When AuBiO₃ (Pnma) is calculated with r2SCAN meta-GGA, the ΔE_f is -0.76 eV/atom.

When Ti₂ZrS₆ (C2/m) is calculated with r2SCAN meta-GGA, the ε_inf is 11.96.

We ran r2SCAN meta-GGA on InMgLi (P3m1) and found that its ΔE_f is -0.22 eV/atom.

When C15 Rh₂Ca is calculated with isotropic Eliashberg theory in PBEsol, the T_c (isotropic Migdal–Eliashberg) is 16.2 K. As measured, it has a superconducting temperature of 6.4 K (C15).

When Zn₇Sb₂ (R3̄m) is calculated with r2SCAN+rVV10, for the best-conducting or the mean polarisation, the energy ħω_pl of the lowest plasma resonance (highest-conductivity or mean polarisation) is 13.37 eV.

We ran DFT (PBE) on PdMnAs (F4̄3m) and found that its average volume per atom is 17.9 A^3/atom.

When CaSnO3 (Imma) is calculated with r2SCAN meta-GGA (remark: without LO-TO splitting), the ω_max(Γ) is 753 1/cm.

We ran HSE06 hybrid DFT on TaO₂I (Cm) and found that its theoretical band gap is 1.44 eV.

When In₃La (Pm3̄m) is calculated with r2SCAN meta-GGA, the ΔE_f is -0.59 eV/atom. Measurements on it find a formation enthalpy of -49.94 kcal/mol, or -0.5414 eV/atom (AuCu3 type, 298 K, DTA).

We ran HSE06 hybrid DFT on ScKO₂ (R3̄m) and found that its average volume per atom is 13.7 A^3/atom.

When cobalt monoboride (CoB) (Pnma) is calculated with r2SCAN meta-GGA, the crystal density is 7.67 g/cm^3, the decomposition energy (negative if stable) is -128 meV per atom, the cohesion energy is 5.75 eV/atom and the D(E_F) is 0.11 per eV per atom. Measurements on it find a density of 7.25 g/cm³ (single crystal, 291 K, specific gravity).

When Pb3V2O8 (R-3m) is calculated with HSE06 hybrid DFT, the theoretical lowest direct bandgap is 4.36 eV and the theoretical band-gap energy (incl. SOC) is 4.01 eV.

When PdLiH₂ (P4/mmm) is calculated with r2SCAN meta-GGA, the ρ_ph(300 K) along the most conductive axis is 5.09 μΩ-cm.

When BiAsO3 (Cc) is calculated with r2SCAN+rVV10, the ΔE_f is -1.35 eV/atom.

When RuSrH₈ (Pmmn) is calculated with r2SCAN+rVV10, the ΔE_f is -0.31 eV/atom.

When PbGe2Br3Cl3 (P1) is calculated with optB86b-vdW, the theoretical band gap is 2.44 eV.